{"compound": "BiMn2PaO8", "space_group": "I-4m2, tetragonal", "method": "r2SCAN+U", "V/N [Å³ per atom]": 14}
{"compound": "Sr2Pd6GeSb", "space_group": "C2/m, monoclinic", "method": "DFT-r2SCAN", "V/N [Å³ per atom]": 22}
{"compound": "Sr2AuO2Cl", "space_group": "R-3m, rhombohedral", "method": "DFT-r2SCAN", "closest Au–O contact distance [angstrom]": 2.01, "closest Sr–O contact distance [angstrom]": 2.40, "closest Sr–Cl contact distance [angstrom]": 3.15}
{"compound": "Au4InSb", "space_group": "P2/c, monoclinic", "method": "DFT-r2SCAN", "per-atom electron population of the occupied Au(5d) states": 9.7, "EF-referenced center of mass of the occupied Au 5d partial DOS [eV]": -4.62, "per-atom electron population of the occupied In(5s) states": 1.4, "EF-referenced center of mass of the occupied In 5s partial DOS [eV]": -5.91, "per-atom electron population of the occupied In(5p) states": 2.2, "EF-referenced center of mass of the occupied In 5p partial DOS [eV]": -3.79}